Simulation summary

Task: estimate the r2SCAN+U result for FeYb₂SbO₇ (Imma).
Answer: number of electrons in occupied 5s states per Sb atom 0.7, VBM-referenced center of mass of the occupied Sb 5s partial DOS -8.78 eV, number of electrons in occupied 5p states per Sb atom 1.1, VBM-referenced center of mass of the occupied Sb 5p partial DOS -5.65 eV, number of electrons in occupied 2p states per O atom 5.0 and VBM-referenced center of mass of the occupied O 2p partial DOS -3.22 eV

Task: estimate the r2SCAN result for La4Fe3IrSi4 (P-4m2).
Answer: number of electrons in occupied 5d states per La atom 2.4, normalized first moment of the occupied La 5d projected density of states about EF -2.08 eV, number of electrons in occupied 4f states per La atom 0.2, normalized first moment of the occupied La 4f projected density of states about EF -1.76 eV, number of electrons in occupied 3d states per Fe atom 6.8 and normalized first moment of the occupied Fe 3d projected density of states about EF -2.12 eV

Task: estimate the r2SCAN result for ZrSrP₂ (R3m).
Answer: number of electrons in occupied 4d states per Zr atom 2.7, number of electrons in occupied 3p states per P atom 4.3 and normalized first moment of the occupied P 3p projected density of states about EF -2.34 eV

Q: What does r2SCAN give for Zn₂Ni₉Mo (P4/mmm)?
A: The number of electrons in occupied 4d states per Mo atom is 5.4, the normalized first moment of the occupied Mo 4d projected density of states about EF is -3.75 eV, the number of electrons in occupied 3d states per Ni atom is 8.9, the normalized first moment of the occupied Ni 3d projected density of states about EF is -2.07 eV, the number of electrons in occupied 3d states per Zn atom is 10 and the normalized first moment of the occupied Zn 3d projected density of states about EF is -7.28 eV.

Task: estimate the r2SCAN result for Ca2AgGe (P4/mmm).
Answer: number of electrons in occupied 4d states per Ag atom 9.9, normalized first moment of the occupied Ag 4d projected density of states about EF -4.87 eV, number of electrons in occupied 4s states per Ge atom 1.8, normalized first moment of the occupied Ge 4s projected density of states about EF -7.92 eV, number of electrons in occupied 4p states per Ge atom 3.9 and normalized first moment of the occupied Ge 4p projected density of states about EF -1.58 eV

Q: What does r2SCAN give for Pt₂SmSi₂ (P4/nmm)?
A: The number of electrons in occupied 5d states per Sm atom is 2.3, the normalized first moment of the occupied Sm 5d projected density of states about EF is -2.91 eV, the number of electrons in occupied 5d states per Pt atom is 8.9, the normalized first moment of the occupied Pt 5d projected density of states about EF is -4.49 eV, the number of electrons in occupied 3p states per Si atom is 2.8 and the normalized first moment of the occupied Si 3p projected density of states about EF is -4.23 eV.

Task: estimate the r2SCAN result for CaPtAgGa2 (P4/nmm).
Answer: number of electrons in occupied 4p states per Ga atom 2.4 and normalized first moment of the occupied Ga 4p projected density of states about EF -3.02 eV

Task: estimate the r2SCAN result for Au₃Pd₂Mg (P-1).
Answer: number of electrons in occupied 4d states per Pd atom 9.5, normalized first moment of the occupied Pd 4d projected density of states about EF -2.39 eV, number of electrons in occupied 5d states per Au atom 9.8 and normalized first moment of the occupied Au 5d projected density of states about EF -4.48 eV

Q: What does r2SCAN give for In₈Mg₁₅Ba₆ (Fm-3m)?
A: The number of electrons in occupied 5p states per Ba atom is 6.0, the normalized first moment of the occupied Ba 5p projected density of states about EF is -14.00 eV, the number of electrons in occupied 5s states per In atom is 1.7, the normalized first moment of the occupied In 5s projected density of states about EF is -5.24 eV, the number of electrons in occupied 5p states per In atom is 3.1 and the normalized first moment of the occupied In 5p projected density of states about EF is -1.98 eV.

Task: estimate the r2SCAN+rVV10 result for Sn₃Li₂Br₈ (C2/m).
Answer: number of electrons in occupied 5s states per Sn atom 2.0, VBM-referenced center of mass of the occupied Sn 5s partial DOS -4.96 eV, number of electrons in occupied 5p states per Sn atom 1.4, number of electrons in occupied 4p states per Br atom 5.4 and VBM-referenced center of mass of the occupied Br 4p partial DOS -2.37 eV

Task: estimate the r2SCAN result for Al₆Cu₅Pt (Immm).
Answer: number of electrons in occupied 5d states per Pt atom 9.1, normalized first moment of the occupied Pt 5d projected density of states about EF -5.17 eV, number of electrons in occupied 3d states per Cu atom 9.7, normalized first moment of the occupied Cu 3d projected density of states about EF -4.54 eV, number of electrons in occupied 3p states per Al atom 2.5 and normalized first moment of the occupied Al 3p projected density of states about EF -5.02 eV

Task: estimate the r2SCAN result for Zn₃Sm (Pnma).
Answer: number of electrons in occupied 5d states per Sm atom 3.0, normalized first moment of the occupied Sm 5d projected density of states about EF -1.91 eV, number of electrons in occupied 3d states per Zn atom 10 and normalized first moment of the occupied Zn 3d projected density of states about EF -7.26 eV

Task: estimate the r2SCAN result for titanium trialuminide (I4/mmm).
Answer: number of electrons in occupied 3d states per Ti atom 3.2, normalized first moment of the occupied Ti 3d projected density of states about EF -1.63 eV, number of electrons in occupied 3p states per Al atom 2.2 and normalized first moment of the occupied Al 3p projected density of states about EF -3.74 eV

Task: estimate the r2SCAN result for Li2Nd2Si3 (Cmcm).
Answer: number of electrons in occupied 5d states per Nd atom 2.3, normalized first moment of the occupied Nd 5d projected density of states about EF -2.25 eV, number of electrons in occupied 3p states per Si atom 3.2 and normalized first moment of the occupied Si 3p projected density of states about EF -2.44 eV

Task: estimate the r2SCAN result for IrSnLi₄O₆ (C2).
Answer: number of electrons in occupied 2p states per O atom 5.1 and VBM-referenced center of mass of the occupied O 2p partial DOS -3.94 eV

Q: What does r2SCAN give for rhombohedral BaBiO3 (R-3)?
A: The number of electrons in occupied 5p states per Ba atom is 5.9, the VBM-referenced center of mass of the occupied Ba 5p partial DOS is -11.96 eV, the number of electrons in occupied 6s states per Bi atom is 1.4, the VBM-referenced center of mass of the occupied Bi 6s partial DOS is -8.94 eV, the number of electrons in occupied 6p states per Bi atom is 1.2 and the VBM-referenced center of mass of the occupied Bi 6p partial DOS is -4.73 eV.

Task: estimate the r2SCAN result for La3NiGa (C2/m).
Answer: number of electrons in occupied 4s states per Ga atom 1.1, normalized first moment of the occupied Ga 4s projected density of states about EF -6.13 eV, number of electrons in occupied 4p states per Ga atom 2.1 and normalized first moment of the occupied Ga 4p projected density of states about EF -1.69 eV

Task: estimate the r2SCAN+rVV10 result for Ba2TeSe5 (Cm).
Answer: number of electrons in occupied 5p states per Ba atom 6.0, VBM-referenced center of mass of the occupied Ba 5p partial DOS -13.15 eV, number of electrons in occupied 5s states per Te atom 1.9, VBM-referenced center of mass of the occupied Te 5s partial DOS -11.24 eV, number of electrons in occupied 5p states per Te atom 3.9 and VBM-referenced center of mass of the occupied Te 5p partial DOS -3.12 eV

Q: What does r2SCAN give for lanthanum tantalum oxynitride (P1)?
A: The number of electrons in occupied 2p states per O atom is 4.9, the VBM-referenced center of mass of the occupied O 2p partial DOS is -3.50 eV, the number of electrons in occupied 2p states per N atom is 4.1 and the VBM-referenced center of mass of the occupied N 2p partial DOS is -2.30 eV.

Task: estimate the r2SCAN result for GaCoNbLi (F-43m).
Answer: number of electrons in occupied 4d states per Nb atom 4.4, VBM-referenced center of mass of the occupied Nb 4d partial DOS -2.19 eV, number of electrons in occupied 3d states per Co atom 7.9, VBM-referenced center of mass of the occupied Co 3d partial DOS -1.76 eV, number of electrons in occupied 4s states per Ga atom 1.1 and VBM-referenced center of mass of the occupied Ga 4s partial DOS -7.13 eV

Task: estimate the r2SCAN result for Sn₃Pt₄YSr₂ (P-4m2).
Answer: number of electrons in occupied 4d states per Y atom 2.1, normalized first moment of the occupied Y 4d projected density of states about EF -2.76 eV, number of electrons in occupied 5d states per Pt atom 9.2, normalized first moment of the occupied Pt 5d projected density of states about EF -3.36 eV, number of electrons in occupied 5s states per Sn atom 1.5 and normalized first moment of the occupied Sn 5s projected density of states about EF -7.87 eV

Q: What does r2SCAN give for ordered RhGe₀.₅Si₀.₅ (P2₁/m)?
A: The number of electrons in occupied 3p states per Si atom is 2.6 and the normalized first moment of the occupied Si 3p projected density of states about EF is -4.14 eV.

Q: What does r2SCAN+U give for MnEuRbO₃ (Cmcm)?
A: The number of electrons in occupied 3d states per Mn atom is 5.2, the VBM-referenced center of mass of the occupied Mn 3d partial DOS is -3.27 eV, the number of electrons in occupied 2p states per O atom is 5.0 and the VBM-referenced center of mass of the occupied O 2p partial DOS is -3.12 eV.

Task: estimate the r2SCAN result for PdIrFe₂ (Pmmm).
Answer: number of electrons in occupied 3d states per Fe atom 6.5, normalized first moment of the occupied Fe 3d projected density of states about EF -3.74 eV, number of electrons in occupied 5d states per Ir atom 8.1, normalized first moment of the occupied Ir 5d projected density of states about EF -3.44 eV, number of electrons in occupied 4d states per Pd atom 9.3 and normalized first moment of the occupied Pd 4d projected density of states about EF -3.64 eV

Q: What does r2SCAN give for Sn₃Pt₂IrLa₃ (P-62m)?
A: The number of electrons in occupied 5d states per Pt atom is 8.9, the normalized first moment of the occupied Pt 5d projected density of states about EF is -3.35 eV, the number of electrons in occupied 5s states per Sn atom is 1.3, the normalized first moment of the occupied Sn 5s projected density of states about EF is -7.53 eV, the number of electrons in occupied 5p states per Sn atom is 2.7 and the normalized first moment of the occupied Sn 5p projected density of states about EF is -2.75 eV.

Q: What does r2SCAN give for PdY₃O (Cmcm)?
A: The number of electrons in occupied 4d states per Y atom is 1.9, the normalized first moment of the occupied Y 4d projected density of states about EF is -1.93 eV, the number of electrons in occupied 4d states per Pd atom is 9.2, the normalized first moment of the occupied Pd 4d projected density of states about EF is -3.49 eV, the number of electrons in occupied 2p states per O atom is 4.9 and the normalized first moment of the occupied O 2p projected density of states about EF is -5.70 eV.

Task: estimate the r2SCAN result for Al₂WTi₅ (I4/mmm).
Answer: number of electrons in occupied 3d states per Ti atom 2.9, normalized first moment of the occupied Ti 3d projected density of states about EF -1.36 eV, number of electrons in occupied 5d states per W atom 5.2, normalized first moment of the occupied W 5d projected density of states about EF -1.65 eV, number of electrons in occupied 3p states per Al atom 2.5 and normalized first moment of the occupied Al 3p projected density of states about EF -2.51 eV

Task: estimate the r2SCAN result for Ra₂PtCmO₆ (Fm-3m).
Answer: number of electrons in occupied 2p states per O atom 5.0 and normalized first moment of the occupied O 2p projected density of states about EF -2.74 eV

Task: estimate the r2SCAN result for Hf3NbC2N2 (R-3m).
Answer: number of electrons in occupied 2p states per N atom 4.2 and normalized first moment of the occupied N 2p projected density of states about EF -5.63 eV

Task: estimate the r2SCAN result for InMg₅Sr₆ (Cmmm).
Answer: number of electrons in occupied 5s states per In atom 1.7, normalized first moment of the occupied In 5s projected density of states about EF -5.01 eV, number of electrons in occupied 5p states per In atom 3.6 and normalized first moment of the occupied In 5p projected density of states about EF -0.96 eV

Task: estimate the r2SCAN+rVV10 result for ordered Hg₀.₅Cd₀.₅Te₀.₅S₀.₅ (R3m).
Answer: number of electrons in occupied 5p states per Te atom 4.9, normalized first moment of the occupied Te 5p projected density of states about EF -2.49 eV, number of electrons in occupied 3p states per S atom 5.1 and normalized first moment of the occupied S 3p projected density of states about EF -3.28 eV

Q: What does r2SCAN give for Zn₃MnZr₄ (P4/mmm)?
A: The number of electrons in occupied 4d states per Zr atom is 3.4, the normalized first moment of the occupied Zr 4d projected density of states about EF is -1.85 eV, the number of electrons in occupied 3d states per Mn atom is 5.6, the normalized first moment of the occupied Mn 3d projected density of states about EF is -2.61 eV, the number of electrons in occupied 3d states per Zn atom is 9.9 and the normalized first moment of the occupied Zn 3d projected density of states about EF is -7.35 eV.